First-principles data

formula; space group; system; functional; result
LiNbS3; R3c; -; r²SCAN; volume 19.5 Å³/atom
orthorhombic ordered Sc0.8Ga0.2N; #71; at the lattice parameters of Sc4InN5; GGA-PBEsol; "hole mass (harmonic mean over directions) 0.401 m_e; shear modulus (Hill average) 118.2 GPa; Young's modulus (Hill average) 287.4 GPa; Poisson's ratio (Hill average) 0.216; longitudinal speed of sound in a polycrystal 8.381 km/s"
tetragonal Ca2TiTaO6 (calcium titanium tantalum oxide); #123; -; MACE-MPA-0 (machine-learned potential); volume 12.5 Å³/atom
MoWTe4; P-6m2; -; GW (G0W0 from PBE); calculated band gap 1.05 eV